DFT results

When Ti2Ge3Si (#51) is calculated with r²SCAN, the zero point swelling is 0.55 % of volume, the volume at 300 K is 15.79 Å³/atom, the density at 300 K is 5.99 g/cm³, the static bulk modulus is 116 GPa, the bulk modulus at 0 K is 114 GPa and the bulk modulus at 300 K is 111 GPa.